Simulation summary

Q: What does GGA-PBEsol give for a neutral titanium monovacancy (VTi) in Ti2TaAl9 (space group Fmmm, #69) (simulation box of 36 atoms)?
A: The density of states within about 0.4 eV of the Fermi level is 0.356 states/eV per atom.

Q: What does BEEF-vdW give for Sc8AsPS4 (space group Amm2, #38)?
A: The density of states within about 0.4 eV of the Fermi level is 0.617 states/eV per atom.

Task: estimate the r²SCAN result for Si substituting for B in SrInB2O6 (space group R-3) (1 in 8).
Answer: density of states within about 0.4 eV of the Fermi level 0.436 states/eV per atom

Q: What does HSEsol give for Ta substituting for Zr in YZr2Ga9 (space group P4/mmm) (1 in 4)?
A: The density of states within about 0.4 eV of the Fermi level is 0.338 states/eV per atom.

Task: estimate the HSE result for La3InGe (space group Fmmm, #69).
Answer: density of states within about 0.4 eV of the Fermi level 0.649 states/eV per atom

Task: estimate the HSE result for neutral interstitial palladium (Pd_{i}) in PtPdTeSe3 (space group Pc, #7) (simulation box of 24 atoms).
Answer: density of states within about 0.4 eV of the Fermi level 0.186 states/eV per atom

Task: estimate the r²SCAN result for Ge substituting for C (next to 3 Si and 1 Ta) in TaTi2SiC4 (space group P3m1) (1 in 16).
Answer: density of states within about 0.4 eV of the Fermi level 0.228 states/eV per atom

Q: What does HSE give for a neutral hafnium monovacancy (VHf) in HfZr2O (space group Pnna, #52) (simulation box of 32 atoms)?
A: The density of states within about 0.4 eV of the Fermi level is 0.413 states/eV per atom.